First-principles data

Q: What does r2SCAN+rVV10 give for the etch step (*O)3SiCl + HF(g) + NH3(g) → (*O)2SiClF + *OH + NH3(g) (HF breaking the Si-O back bond, with NH3 as the proton's relay) on SiO₂(101) (α-cristobalite, 4.9 Cl/nm²) (1.63 nm² supercell)?
A: The length of the new Si-F bond in the product is 1.59 Å and the length of the new O-H bond in the product is 0.96 Å.

Task: estimate the r2SCAN-D4//ωB97X-D3(BJ) result for the reaction of Nb(CH₃O)₅ with HI to form Nb(CH₃O)₄I and CH₃OH in the gas phase (remark: the same calculation in ωB97M-V missed its lab check on transition metals' reaction enthalpies).
Answer: reaction enthalpy at 298 K -27.7 kJ/mol

Q: What does DFT-r2SCAN give for an In atom (bonded to 6 O; 3.32 Å from the defect) at interstitial H (charge -1; as H on metal; nearest metals Zn at 1.7 Å, In at 2.0 Å, Zn at 2.5 Å, Zn at 3.2 Å and In at 3.3 Å) in amorphous In-Zn oxide (In:Zn = 5:1) (remark: not checked against measurements; a learned potential made the glass; usually not the lowest form at this charge; without the cell's charged background, about 0.2 eV higher per unit of positive charge; with the core hole its sign may differ)?
A: The initial-state In 1s binding-energy shift (relative to its element's mean in the defect-free film) is -0.74 eV and the initial-state In 1s binding-energy shift (relative to the same atom without the defect) is -0.01 eV.

Task: estimate the rev-vdW-DF2 result for the band of the antisymmetric deformation of CH3 bonded to Mo and Si (the higher in wavenumber of 2 such; 2 modes per cell) at the reacting site after the step SiHMe3 → SiMe3* + H* on bare (110)-oriented Mo (1.1 nm² supercell) (remark: such values missed their lab check in r2SCAN+rVV10; the product may have lower forms).
Answer: harmonic wavenumber (intensity-weighted mean) 1412 cm-1

Q: What does r2SCAN on HSE06 geometries give for Y_{Zr} in m-ZrO₂ (charge 0, spin 1/2, about C1 symmetry, nucleus: O with 2 Zr at 2.17 to 2.19 Å and 1 Y at 2.37 Å, with the most spin) (remark: a lower, rearranged state exists; in a test radical the isotropic part was over 25% off the all-electron value)?
A: The isotropic ¹⁷O hyperfine coupling a is -78.6 MHz and the axial ¹⁷O hyperfine coupling b (A∥ = a + 2b) is -102 MHz.

Task: estimate the LAK on r2SCAN geometries result for an O atom (bonded to 4 Zn at 1.87 to 2.32 Å) in gallium zinc oxide (amorphous, 1 Ga per 2 Zn) (defect-free, melt-quenched sample 6) (remark: such values missed their lab check; a learned potential made the glass).
Answer: quadrupole coupling C_Q of ¹⁷O 3.64 MHz

Task: estimate the HSE06 on r2SCAN geometries result for a Zn atom (bonded to 4 O; 3.54 Å from the defect) at an O vacancy holding one H (charge -1; as H on metal; the missing O was bonded to 1 In, 1 Ga and 2 Zn; nearest metals Zn at 1.9 Å, Zn at 2.0 Å, Ga at 2.0 Å, In at 2.2 Å and Zn at 2.8 Å) in a-In–Ga–Zn–O with cation ratio In:Ga:Zn = 1:3:6 (remark: such values missed their lab check; a learned potential made the glass; it may ionize in a larger cell; metals trap two of the electrons, and in HSE06 such forms are almost never as stable as charge +1).
Answer: quadrupole coupling C_Q of ⁶⁷Zn 12.5 MHz

Task: estimate the ωB97X-D3(BJ) result for gaseous Sb(NHMe)3⁺ (doublet, cation of: tris(methylamido)antimony).
Answer: zero-point energy 4.379 eV